| Formula | System | Method | Remark | Result |
|---|---|---|---|---|
| O-vacancy defect near the interface of an amorphous Al2O3 film on amorphous InGaZn4O7 | a-Al2O3 side of interface 1, d = 0.1 Å | TASK | one site in one model; a nearby site is lower; a lower state of another sort isn't counted; a lower structure may be missing; the same calculation in HSE06 missed its lab check | thermodynamic transition level ε(+2/0) relative to the valence band maximum of amorphous InGaZn4O7 2.05 eV |
| interstitial H near the a-HfO2/a-InGaZn4O7 interface | distance to interface 2 = 3.9 Å, in a-InGaZn4O7, CN(O) = 1 at q = +1, CN(Zn) = 2 at q = -1 | HSE06 | one site in one model; one charge is only metastable; this method missed its lab check | thermodynamic transition level ε(+1/-1) relative to the valence band maximum of amorphous InGaZn4O7 3.54 eV; Ec − E(+1/-1), amorphous InGaZn4O7 -1.07 eV; thermodynamic transition level ε(+1/-1) relative to the valence band maximum of amorphous HfO2 3.57 eV; Ec − E(+1/-1), amorphous HfO2 1.98 eV |